Calculated properties

isolated Ru adatom on 2 ML of pseudomorphic Cu on Co(0001) / r2SCAN+rVV10 (remark: not checked against measurements; the added element's arrangement is assumed) / hopping diffusion barrier in the easiest direction 0.030 eV
amorphous InGaZnO_x (In/Ga/Zn molar ratio 2/1/1), Zn atom (with a share of the trapped electrons; neighbours O at 2.02, 2.10 and 2.18 Å; nearest metal Zn at 2.57 Å; 1.58 Å from the defect) at an O vacancy (charge 0; the missing O was bonded to 2 In and 2 Zn; nearest metals Zn at 1.6 Å, Zn at 1.9 Å, In at 2.1 Å, In at 2.5 Å and Ga at 3.4 Å) / HSE06 on r2SCAN geometries (remark: such values missed their lab check; a learned potential made the glass) / quadrupole coupling C_Q of ⁶⁷Zn -16.1 MHz / field-gradient asymmetry η 0.24
a free-standing (111) film of 5 cation layers cut from non-polar orthorhombic (Pbcn) ZrO2, indexed on a 5.0 × 5.6 × 5.2 Å cell, with 2 H2O taken up on each face per 48 Å² cell / one-shot HSE06 on r2SCAN+rVV10 orbitals and geometries (remark: not checked against measurements; the Pbcn crystal isn't quite a minimum; it may have no barrier to the lower form; sensitive to the arrangement of H; only metastable; the k-mesh can miss a band edge) / ionisation energy (mean of both faces) 8.30 eV / electron affinity (mean of both faces) 2.18 eV / calculated band gap (counting any surface states) 6.1 eV
Si at the Σ9 (114)[1-10] symmetric tilt grain boundary in bcc Mo, substituting for Mo, 4.75 solute atoms per nm² / r2SCAN + Landauer transport (remark: this method missed its lab check on pure metals' clean boundaries) / specific resistance added to the clean boundary's 0.435 fΩ m² / specific resistance 1.33 fΩ m² / mean electron reflection probability 62.0 % / Landauer conductance per area 0.4674 ×10¹⁵ S/m²
LiRhGa2 [Fm-3m] / r2SCAN meta-GGA (remark: not checked against measurements) / share of the projected density of states at the Fermi level (Ga p orbitals) 49 % / share of the projected density of states at the Fermi level (Ga d orbitals) 1 %
alpha-quartz SiO2, complex formed by silicon-site germanium and silicon-site phosphorus, charge 0, spin 1/2, about C1 symmetry, nucleus: O with 1 Si at 1.61 Å and 1 Ge at 1.83 Å, 1.83 Å from the atom with the most spin / PBEsol on HSE06 geometries (remark: this charge is never the stable one; the sign means little, as η is near 1) / quadrupole coupling eQVzz/h of ¹⁷O -4.18 MHz
SiI2OCH(CH2N(CH3)2)(CH3)* → SiI2* + dmap* on the Ni/Si-terminated NiSi(111) surface, dmap: 1-dimethylamino-2-propoxide / harmonic transition-state theory on optB88-vdW//rev-vdW-DF2 (remark: the same calculation in rev-vdW-DF2 missed its lab check on barriers) / log10 of the forward rate constant in s⁻¹ (200 °C) 6.6 / log10 of the forward rate constant in s⁻¹ (300 °C) 7.6 / log10 of the forward rate constant in s⁻¹ (400 °C) 8.4
rhombohedral Sb2Te3 [#166], brittle cleavage parallel to the (0001) crystallographic plane, tetradymite structure / r2SCAN+rVV10 (remark: this method missed its lab check; leaves out plastic flow and lattice trapping) / Griffith mode-I fracture toughness (lowest over the crack front's directions) 0.107 MPa m^0.5 / Griffith mode-I fracture toughness (highest over the crack front's directions) 0.109 MPa m^0.5
amorphous InGaZnO4, O atom (bonded to 2 In, 1 Ga and 1 Zn; 3.68 Å from the defect) at interstitial H (charge -1; as H on metal; nearest metals Zn at 1.7 Å, Ga at 1.8 Å, Zn at 2.7 Å, Ga at 2.9 Å and Zn at 3.0 Å) / HSE06 on r2SCAN geometries (remark: such values missed their lab check; a learned potential made the glass; usually not the lowest form at this charge) / quadrupole coupling C_Q of ¹⁷O 3.60 MHz
wurtzite GaN, fluorine interstitial defect, charge 0, spin 1/2, about Cs symmetry, nucleus: Ga with 4 N at 1.96 to 1.97 Å, 2.63 Å from the atom with the most spin / HSE06 hybrid DFT (remark: this charge is never the stable one; the isotropic part lacks core polarization) / isotropic ⁶⁹Ga hyperfine coupling a -37.2 MHz / axial ⁶⁹Ga hyperfine coupling b (A∥ = a + 2b) 1.02 MHz
gas-phase dissociative electron attachment e⁻ + Ru(allyl)Cl(CO)3 → Ru(allyl)(CO)3 + Cl⁻ / PBE0-D3(BJ)//ωB97X-D3(BJ) (remark: not checked against measurements) / thermochemical threshold energy at 0 K -0.10 eV
the gas-phase ion-pair formation e⁻ + SiH2(NEt2) → SiH2⁻ + NEt2⁺ (rearranged) + e⁻ / B2GP-PLYP-D3(BJ)//ωB97X-D3(BJ) (remark: not checked against measurements) / thermochemical threshold energy at 0 K 7.05 eV
N_O in amorphous In-Ga-Zn-O (In:Ga:Zn = 2:1:2), where the host O had bonds of 1.90 Å to Ga and 2.04 and 2.11 Å to In, Fermi level at the bottom of the conduction band, with respect to 1/2 N2 and 1/2 O2 / DD-PBE0 (remark: a learned potential made the glass; not checked against measurements, and a related check on crystals missed; a single hole may be bound too weakly; one site in one model) / formation energy (charge 0) 4.77 eV
H3O⁺-promoted hydrolysis of the Si–F bond of SiH3-F in aqueous acid, 3 extra explicit H2O, [etchant] = 1 M, associative pathway / ωB97M-V/SMD//B3LYP-D4 (remark: this method missed its lab check; probably too high, as the hydronium must stay beside the bond) / Gibbs energy barrier at 25 °C (largest rise from the reactants or any minimum reached first) 72.1 kJ/mol / log10 of the Eyring rate per bond in s⁻¹ (25 °C, 1 mol/L of etchant) 0.2 / log10 of the second-order Eyring rate constant per bond in L mol⁻¹ s⁻¹ (25 °C, dilute limit) 0.2
gas-phase dissociative electron attachment e⁻ + ZnMe(dmp) → Zn(dmp) + CH3⁻, dmp: 3-dimethylaminopropyl / B2GP-PLYP-D3(BJ)//ωB97X-D3(BJ) (remark: not checked against measurements) / thermochemical threshold energy at 0 K 3.16 eV
P42/nmc-phase Hf0.5Zr0.5O2 whose cation sites are 6.25% La and whose O sites are 1.56% vacant, the vacancies compensating the dopant, 0 GPa, Hf15Zr15La2O63 quasirandom supercell, single configuration / r2SCAN+rVV10 (remark: the tetragonal cell is distorted, and is tetragonal only on average) / effective coordination number of O 3.3 / mean bond length of O 2.151 Å
CCHC* dissociation to CCC* + H* over Si-terminated TiSi(210) (lattice constants b < c < a) / RPBE//rev-vdW-DF2 (remark: not checked against measurements) / reaction energy (each species adsorbed separately) 0.65 eV
the reactant complex of the gas-phase reaction MoOF4 + HOSiH2OSiH2OH → Mo(OSiH2OSiH2OH)(OH)F4, singlet; path: proton relay through the neighboring OH; second reactant: a molecular model of a pair of neighbouring silanols; surface modeled: silica / r2SCAN-D4//ωB97X-D3(BJ) (remark: not checked against measurements) / enthalpy at 298 K relative to the separated reactants -75.7 kJ/mol
the gas-phase reaction Mg(NEt2)2 → Mg(NHEt)(NEt2) + C2H4 / r2SCAN-D4//PBE0-D3(BJ) (remark: not checked against measurements) / reaction enthalpy at 298 K 90.7 kJ/mol
4-monolayer MoSe2 film stacked AbA, CaC, BcB, CbC from bottom to top, stacking order: bottom → top, anions: uppercase / HSE06 on r2SCAN+rVV10 geometries (remark: not checked against measurements) / mean electrostatic potential at layer 2's atoms minus layer 1's (from the bottom) 54.3 mV / mean electrostatic potential at layer 3's atoms minus layer 2's (from the bottom) 47.1 mV / mean electrostatic potential at layer 4's atoms minus layer 3's (from the bottom) -7.3 mV
SiO2 on Si(001), Si dangling bond (backed by three Si, a model of the Pb1 centre) with added F near the interface, 0.7 Å into the Si from interface 2 / r2SCAN meta-GGA (remark: one site in one model; shallow levels aren't counted; a lower structure may be missing) / stable charge across the gap of Si 0.00 e
gas-phase dissociative ionization e⁻ + GeMe(NH2)2 → Ge(NH2)2 + CH3⁺ + 2 e⁻ / B2GP-PLYP-D3(BJ)//ωB97X-D3(BJ) (remark: not checked against measurements) / thermochemical threshold energy at 0 K 10.77 eV
monoclinic HfO2, space group P21/c, doped with strontium (3.12% of cation sites) and containing 1.56% compensating oxygen vacancies, polar-phase (001) in-plane lattice, ε∥ = +1%, this phase in its lowest-energy epitaxial orientation, single quasirandom Hf31SrO63 supercell / r2SCAN+rVV10 / monoclinic angle 98.9 degrees / volume per cation site 34.64 Å³ / mean in-plane stress (positive if tensile) 3.3 GPa
hexagonal Zr3O [#182], structure optimized with r2SCAN / LAK + Boltzmann transport with a constant mean free path (remark: not checked against measurements) / transverse orbital magnetoresistance Δρ/ρ (averaged over three axes, with field times mean free path at 100 T nm) 0.97 % / transverse orbital magnetoresistance Δρ/ρ (averaged over three axes, with field times mean free path at 1000 T nm) 24 % / longitudinal orbital magnetoresistance Δρ/ρ (averaged over three axes, with field times mean free path at 100 T nm) 0.50 % / longitudinal orbital magnetoresistance Δρ/ρ (averaged over three axes, with field times mean free path at 1000 T nm) 9.9 %